Computed values

We ran r2SCAN+rVV10 on one Ne atom in Nb2O5 with an amorphous structure (most stable site in a single supercell, center 2.75 Å from the nearest unperturbed host atom, shortest guest–host distance d(Ne–O) = 2.81 Å, static) (remark: a learned potential made the glass) and found that its net Bader charge of the neon atom is -0.02 e, its largest atomic displacement u_max (glass atoms only) is 0.06 Å and its E_strain (glass) is 0.01 eV. When one Ne atom in amorphous Si46N32C26H28 (SiCN:H, [H] = 21 at.%) (TS structure at the bottleneck window of one cell, a ring made up of 8 Si, 4 C and 4 N, centered 1.64 Å from the nearest atom of the guest-free glass, shortest contact r(Ne···H) = 1.97 Å) is calculated with r2SCAN+rVV10 (remark: the glass is a bond-switching model; the top is approximate, as no saddle converged), the net Bader charge of the neon atom is -0.05 e, the largest atomic displacement u_max (glass atoms only) is 0.33 Å and the E_strain (glass) is 0.23 eV.